Computed values

Ca3BN3 (P4/mmm); r²SCAN; average LO phonon energy 59 meV
MgTa2N4 (No. 63); r²SCAN; average LO phonon energy 71 meV
BaSi7N10 (Pc); r²SCAN; average LO phonon energy 53 meV
SmOF (Pnma); r²SCAN; average LO phonon energy 55 meV
Sr3GeN3 (No. 148); r²SCAN; average LO phonon energy 52 meV
apatite-type Ba5V3O12F; r²SCAN; average LO phonon energy 40 meV
MgHgO2 (No. 166); r²SCAN; average LO phonon energy 67 meV
SrS3 (Aea2); r2SCAN+rVV10 and r2SCAN; average LO phonon energy 17 meV
Zn4O3S (No. 121); r²SCAN; average LO phonon energy 61 meV
alpha-tin monosulfide; r2SCAN+rVV10 and r2SCAN; average LO phonon energy 33 meV
La3CuSiSe7 (No. 173); r2SCAN+rVV10 and r2SCAN; average LO phonon energy 23 meV
scheelite-type yttrium orthovanadate; r²SCAN; average LO phonon energy 67 meV
MgAs4 (P41212); r²SCAN; average LO phonon energy 23 meV
W2MoS6 (No. 187); r2SCAN+rVV10 and r2SCAN; average LO phonon energy 47 meV
SrMg2Ga2N4 (No. 8); r²SCAN; average LO phonon energy 56 meV
Ba5HfN4F2 (No. 38); r²SCAN; average LO phonon energy 45 meV
AsS2 (No. 2); r2SCAN+rVV10 and r2SCAN; average LO phonon energy 28 meV
double perovskite neodymium magnesium titanate; r²SCAN; average LO phonon energy 74 meV
Sr4GeP4 (No. 137); r2SCAN+rVV10 and r2SCAN; average LO phonon energy 32 meV
BaSeS (No. 63); r2SCAN+rVV10 and r2SCAN; average LO phonon energy 22 meV
La6Al2SiS14 (No. 143); r²SCAN; average LO phonon energy 34 meV
Ba2TmInSe5 (No. 36); r2SCAN+rVV10 and r2SCAN; average LO phonon energy 21 meV
ScAuGe (No. 216); r²SCAN; average LO phonon energy 27 meV
Pb2Pd(SeO3)2Cl2 (No. 14); r²SCAN; average LO phonon energy 28 meV